Computed values

## tetragonal EuB2 (I4/mmm)
HSE12s results
remark: not the ground state
density of electronic states g(E) within roughly 0.2 eV on either side of the Fermi level: 0.254 states/eV per atom
spin polarization near the Fermi level: -29.03 %
maximum local spin moment: 6.138 μB

## orthorhombic Ca2BiSb2 (Immm), -1.2% biaxial strain in the (100) plane
HSE results
density of electronic states g(E) within roughly 0.2 eV on either side of the Fermi level: 0.337 states/eV per atom
total energy per atom referenced to zero strain: 1.968 meV/atom
average in-plane normal stress (+ tensile, − compressive): -0.827 GPa

## rhombohedral BaRh2Sn (R-3m), +1.5% uniaxial strain along [0001], other dimensions held
r²SCAN results
density of electronic states g(E) within roughly 0.2 eV on either side of the Fermi level: 0.684 states/eV per atom
mean magnitude of the group velocity on the Fermi surface: 4.436 10⁵ m/s
total energy per atom referenced to zero strain: 1.538 meV/atom
σ (uniaxial, tension positive): 1.304 GPa

## orthorhombic Ir2AuZn4 (Cmmm)
r2SCAN-L results
density of electronic states g(E) within roughly 0.2 eV on either side of the Fermi level: 0.261 states/eV per atom

## hexagonal SnCuP (P-62m)
WC results
density of electronic states g(E) within roughly 0.2 eV on either side of the Fermi level: 0.204 states/eV per atom

## cubic HfAuZn2 (Fm-3m)
WC results
density of electronic states g(E) within roughly 0.2 eV on either side of the Fermi level: 0.542 states/eV per atom
mean magnitude of the group velocity on the Fermi surface: 4.429 10⁵ m/s

## trigonal Ta5NbC3 (P3m1)
GGA-PBEsol results
density of electronic states g(E) within roughly 0.2 eV on either side of the Fermi level: 0.242 states/eV per atom
G_VRH: 144.2 GPa
Hill-averaged Young's modulus: 366.2 GPa
elastic stiffness coefficient c11: 485.3 GPa
elastic stiffness coefficient c12: 165.2 GPa
elastic stiffness coefficient c13: 145.1 GPa

## monoclinic TaTiW2 (P2/m)
r²SCAN results
density of electronic states g(E) within roughly 0.2 eV on either side of the Fermi level: 1.034 states/eV per atom
mean magnitude of the group velocity on the Fermi surface: 4.109 10⁵ m/s
direction-averaged Drude plasma frequency: 6.531 eV
direction-averaged ρλ: 6.439 10⁻¹⁶ Ω m²

## orthorhombic La2GaSi2 (Immm)
LDA results
density of electronic states g(E) within roughly 0.2 eV on either side of the Fermi level: 0.671 states/eV per atom

## Ba-I, +3% biaxial strain in the (001) plane
r²SCAN results
density of electronic states g(E) within roughly 0.2 eV on either side of the Fermi level: 1.290 states/eV per atom
mean magnitude of the group velocity on the Fermi surface: 3.723 10⁵ m/s
direction-averaged Drude plasma frequency: 2.745 eV
intraband plasma frequency ωp (E ∥ ab): 2.782 eV
Drude plasma energy ħω_p along the c axis: 2.671 eV
direction-averaged ρλ: 27.45 10⁻¹⁶ Ω m²

## orthorhombic TiPdAu2 (Pmmn)
GGA-PBEsol results
density of electronic states g(E) within roughly 0.2 eV on either side of the Fermi level: 0.599 states/eV per atom
G_VRH: 65.82 GPa
Hill-averaged Young's modulus: 176.8 GPa
Poisson's ratio (Hill): 0.343
speed of sound (longitudinal, polycrystalline): 4.367 km/s
vt (polycrystal): 2.134 km/s

## orthorhombic MgCuO2 (Cmme), -3% uniaxial strain along [010]
PBEsol+U results
density of electronic states g(E) within roughly 0.2 eV on either side of the Fermi level: 0.238 states/eV per atom

## tetragonal Pd5SnSe2 (I4/mmm)
rev-vdW-DF2 results
density of electronic states g(E) within roughly 0.2 eV on either side of the Fermi level: 0.410 states/eV per atom

## tetragonal TaPd6Zn (P4/mmm)
sX-LDA results
density of electronic states g(E) within roughly 0.2 eV on either side of the Fermi level: 0.147 states/eV per atom

## hexagonal Y2ZrAl6 (P6/mmm)
r²SCAN results
density of electronic states g(E) within roughly 0.2 eV on either side of the Fermi level: 0.303 states/eV per atom

## rhombohedral SrAgNiZn (R3m), on the lattice of SrIrNiZn
HISS+SOC results
density of electronic states g(E) within roughly 0.2 eV on either side of the Fermi level: 0.330 states/eV per atom
mean magnitude of the group velocity on the Fermi surface: 7.109 10⁵ m/s

## tetragonal Mn2C (I4/mcm)
HSE results
remark: doubtful: it relaxed to a cell whose proportions differ from the given one's by over 8%
density of electronic states g(E) within roughly 0.2 eV on either side of the Fermi level: 0.447 states/eV per atom
spin polarization near the Fermi level: -13.72 %
maximum local spin moment: 3.588 μB

## tetragonal LaZnGa3 (I-4m2)
LDA results
density of electronic states g(E) within roughly 0.2 eV on either side of the Fermi level: 0.256 states/eV per atom

## Au4Zn (I4/mmm)
LDA results
density of electronic states g(E) within roughly 0.2 eV on either side of the Fermi level: 0.281 states/eV per atom

## TiWP2 (P-3m1)
MS2 results
density of electronic states g(E) within roughly 0.2 eV on either side of the Fermi level: 0.389 states/eV per atom
mean magnitude of the group velocity on the Fermi surface: 3.305 10⁵ m/s

## cubic Rh3Ru (Pm-3m)
GW (G0W0@PBEsol) results
density of electronic states g(E) within roughly 0.2 eV on either side of the Fermi level: 1.163 states/eV per atom
mean magnitude of the group velocity on the Fermi surface: 5.097 10⁵ m/s

## cubic WRu (Pm-3m), on the lattice of TiRu
LDA results
density of electronic states g(E) within roughly 0.2 eV on either side of the Fermi level: 1.949 states/eV per atom
mean magnitude of the group velocity on the Fermi surface: 3.546 10⁵ m/s

## cubic ScNiPdIn (F-43m)
HSE results
density of electronic states g(E) within roughly 0.2 eV on either side of the Fermi level: 0.423 states/eV per atom
mean magnitude of the group velocity on the Fermi surface: 7.464 10⁵ m/s
G_VRH: 47.09 GPa
Hill-averaged Young's modulus: 125.7 GPa
Poisson's ratio (Hill): 0.335
speed of sound (longitudinal, polycrystalline): 4.806 km/s

## trigonal ZrMoS2Te2 (P3m1)
r2SCAN+rVV10 results
density of electronic states g(E) within roughly 0.2 eV on either side of the Fermi level: 0.288 states/eV per atom

## rhombohedral Zr3N2 (R-3m), -2.4% uniaxial strain along [1-100]
HSEsol results
density of electronic states g(E) within roughly 0.2 eV on either side of the Fermi level: 0.269 states/eV per atom
total energy per atom referenced to zero strain: 7.488 meV/atom
σ (uniaxial, tension positive): -7.644 GPa

## tetragonal TaNb2Mo5 (I4/mmm), -1% biaxial strain in the (001) plane
HSE12+SOC results
density of electronic states g(E) within roughly 0.2 eV on either side of the Fermi level: 0.410 states/eV per atom
total energy per atom referenced to zero strain: 5.269 meV/atom
average in-plane normal stress (+ tensile, − compressive): -5.335 GPa

## Zr2TiNi (P4mm)
WC results
density of electronic states g(E) within roughly 0.2 eV on either side of the Fermi level: 0.974 states/eV per atom
mean magnitude of the group velocity on the Fermi surface: 2.535 10⁵ m/s

## tetragonal CaZnPN (P4/nmm)
GGA-PBEsol results
density of electronic states g(E) within roughly 0.2 eV on either side of the Fermi level: 0.188 states/eV per atom

## tetragonal TaNb4 (I4/mmm)
GGA-PBEsol results
density of electronic states g(E) within roughly 0.2 eV on either side of the Fermi level: 1.452 states/eV per atom
G_VRH: 37.27 GPa
Hill-averaged Young's modulus: 104.8 GPa
elastic stiffness coefficient c11: 269.7 GPa
elastic stiffness coefficient c12: 148.9 GPa
elastic stiffness coefficient c13: 142.9 GPa

## tetragonal MgMnSn (P4/nmm)
PBEsol+SOC results
density of electronic states g(E) within roughly 0.2 eV on either side of the Fermi level: 0.686 states/eV per atom
maximum local spin moment: 3.396 μB
largest orbital moment magnitude on any atom: 0.031 μB

## rhombohedral Ca2Mg3Ag (R-3m)
optPBE-vdW results
remark: doubtful
density of electronic states g(E) within roughly 0.2 eV on either side of the Fermi level: 0.678 states/eV per atom

## tetragonal PtIrSi (P4/nmm)
HSE results
density of electronic states g(E) within roughly 0.2 eV on either side of the Fermi level: 0.311 states/eV per atom